SnSrS2 (P2_1/c); r2SCAN+rVV10 and r2SCAN; strongest infrared line: 207 cm-1; strongest infrared line's intensity: 528 km/mol; total infrared intensity: 1982 km/mol; highest polar longitudinal frequency: 298 cm-1
V3Ca2O8 (C2/m); r2SCAN+U and HSE06; strongest infrared line: 556 cm-1; strongest infrared line's intensity: 2820 km/mol; total infrared intensity: 14936 km/mol; highest polar longitudinal frequency: 849 cm-1
Mo2PrCsO8 (Pccm); DFT-r2SCAN; strongest infrared line: 770 cm-1; strongest infrared line's intensity: 2362 km/mol; total infrared intensity: 8419 km/mol; highest polar longitudinal frequency: 966 cm-1
TaMnCa2O6 (P2_1/m); r2SCAN+U and HSE06; strongest infrared line: 579 cm-1; strongest infrared line's intensity: 1123 km/mol; total infrared intensity: 11753 km/mol; highest polar longitudinal frequency: 781 cm-1
Cs2Ag2TiS4 (P42/mcm); r2SCAN+rVV10 and r2SCAN; strongest infrared line: 409 cm-1; strongest infrared line's intensity: 828 km/mol; total infrared intensity: 1513 km/mol; highest polar longitudinal frequency: 431 cm-1
AgKF3 (Pnma); PBEsol+U; strongest infrared line: 429 cm-1; strongest infrared line's intensity: 276 km/mol; total infrared intensity: 976 km/mol; highest polar longitudinal frequency: 473 cm-1
CrInSr3O6 (R-3c); r2SCAN+U and HSE06; strongest infrared line: 305 cm-1; strongest infrared line's intensity: 1386 km/mol; total infrared intensity: 6982 km/mol; highest polar longitudinal frequency: 605 cm-1
NH4LiBeF4 (Pna2_1); DFT-r2SCAN; strongest infrared line: 3282 cm-1; strongest infrared line's intensity: 892 km/mol; total infrared intensity: 5321 km/mol; highest polar longitudinal frequency: 3462 cm-1
HgMgSe2 (Cm); r2SCAN+rVV10 and r2SCAN; strongest infrared line: 277 cm-1; strongest infrared line's intensity: 238 km/mol; total infrared intensity: 962 km/mol; highest polar longitudinal frequency: 315 cm-1
Cu2LaO4 (I4_1/a); r2SCAN and HSE06; strongest infrared line: 475 cm-1; strongest infrared line's intensity: 1131 km/mol; total infrared intensity: 3529 km/mol; highest polar longitudinal frequency: 626 cm-1
AlScY2O6 (P2_1/c); DFT-r2SCAN; strongest infrared line: 452 cm-1; strongest infrared line's intensity: 1087 km/mol; total infrared intensity: 9580 km/mol; highest polar longitudinal frequency: 721 cm-1
MoNb12O33 (P1); DFT-r2SCAN; strongest infrared line: 737 cm-1; strongest infrared line's intensity: 14051 km/mol; total infrared intensity: 107919 km/mol; highest polar longitudinal frequency: 1009 cm-1
chalcopyrite ZnGeAs2 (I-42d); DFT-r2SCAN; strongest infrared line: 272 cm-1; strongest infrared line's intensity: 277 km/mol; total infrared intensity: 537 km/mol; highest polar longitudinal frequency: 283 cm-1
Zn3K2O4 (C2/c); DFT-r2SCAN; strongest infrared line: 377 cm-1; strongest infrared line's intensity: 570 km/mol; total infrared intensity: 3911 km/mol; highest polar longitudinal frequency: 611 cm-1
BiCuF6 (R-3); r2SCAN and HSE06; strongest infrared line: 422 cm-1; strongest infrared line's intensity: 1805 km/mol; total infrared intensity: 3963 km/mol; highest polar longitudinal frequency: 565 cm-1
RuBa2O2Se2 (C2/m); r2SCAN and HSE06; strongest infrared line: 503 cm-1; strongest infrared line's intensity: 2303 km/mol; total infrared intensity: 4545 km/mol; highest polar longitudinal frequency: 632 cm-1
CrLi2F6 (P2_1/c); r2SCAN+U and HSE06; strongest infrared line: 345 cm-1; strongest infrared line's intensity: 606 km/mol; total infrared intensity: 3517 km/mol; highest polar longitudinal frequency: 735 cm-1
Cs3BS3 (P2_1/c); r2SCAN+rVV10 and r2SCAN; strongest infrared line: 798 cm-1; strongest infrared line's intensity: 618 km/mol; total infrared intensity: 2051 km/mol; highest polar longitudinal frequency: 824 cm-1
Sr2TmRuO6 (P21/c); r2SCAN and HSE06; strongest infrared line: 538 cm-1; strongest infrared line's intensity: 2170 km/mol; total infrared intensity: 12190 km/mol; highest polar longitudinal frequency: 740 cm-1
InAuS2 (Ibam); r2SCAN+rVV10 and r2SCAN; strongest infrared line: 269 cm-1; strongest infrared line's intensity: 316 km/mol; total infrared intensity: 706 km/mol; highest polar longitudinal frequency: 334 cm-1
MnSO3 (R-3); r2SCAN+U and HSE06; strongest infrared line: 845 cm-1; strongest infrared line's intensity: 1397 km/mol; total infrared intensity: 3137 km/mol; highest polar longitudinal frequency: 992 cm-1
Ba3Ga2O6 (I4/mmm); DFT-r2SCAN; strongest infrared line: 225 cm-1; strongest infrared line's intensity: 4922 km/mol; total infrared intensity: 7770 km/mol; highest polar longitudinal frequency: 636 cm-1
inverse trirutile Cr2WO6 (P42/mnm); PBEsol+U; strongest infrared line: 607 cm-1; strongest infrared line's intensity: 4113 km/mol; total infrared intensity: 11315 km/mol; highest polar longitudinal frequency: 781 cm-1
rhodochrosite (MnCO3) (R-3c); PBEsol+U; strongest infrared line: 1393 cm-1; strongest infrared line's intensity: 3152 km/mol; total infrared intensity: 4011 km/mol; highest polar longitudinal frequency: 1544 cm-1